Q: What does r²SCAN on r²SCAN+rVV10 geometries give for a C atom (in C12H30N4W; bonded to 3 H and C; 4.7 Å above the adsorbate-free surface's top heavy atom; one of 3 alike) of reacted W(NtBu)2(NMe2)2 (turned into C12H31N4OW (with OH from the slab, on Hf and O)) on hydroxylated monoclinic HfO<sub>2</sub> (-111) facet with 2.3 terminal OH and 2.3 μ-OH groups per nm² (θ = 0.57 nm⁻²) (remark: other products may be lower)?
A: The Bader charge of C (ground state) is 0.00 e, the Bader charge of C (with the core hole, counting its charge) is -1.09 e, the adsorbate's gain of Bader electrons with the core hole (which overstates the charge transfer) is 0.16 and the range of the initial-state C 1s shifts over the like atoms (highest less lowest) is 0.11 eV.

Q: What does r²SCAN on r²SCAN+rVV10 geometries give for a surface C atom (bonded to 3 H, and to C of the adsorbate; 1.3 Å below the adsorbate-free surface's top heavy atom) beside reacted trifluoroacetylacetone (enol) (turned into C6H8F3O2 (with CH3 from the slab, on Si)) on α-cristobalite SiO<sub>2</sub>(101) slab terminated by 2.4 Me3SiO and 2.4 OH groups per nm² of surface (θ = 0.61 nm⁻²) (remark: one of several forms of this termination; other products may be lower)?
A: The Bader charge of C (ground state) is -0.01 e and the Bader charge of C (with the core hole, counting its charge) is -1.11 e.